According to rev-vdW-DF2, the band of the bend of OH bonded to Hf and Si (one mode per cell) at the reacting site after the step O-HfCl(OH)2* + H2O → O-Hf(OH)3* + HCl (earlier: HfCl4 binds at O-H and loses Cl as HCl, then H2O replaces the grafted group's Cl with OH, releasing HCl (twice)) on α-cristobalite SiO2(101) surface with 4.9 single silanol groups per nm² (1.6 nm² surface cell) (remark: such values missed their lab check in r2SCAN+rVV10; the product may have lower forms) has a ν̃_harm of 976 1/cm.